First-principles data

Compound	Space group	System	Theory	Electron work function [eV]
ZrTiAs2	P-3m1	(11-20) surface plane, 3.7 Å thick film	DFT (PBEsol)	4.79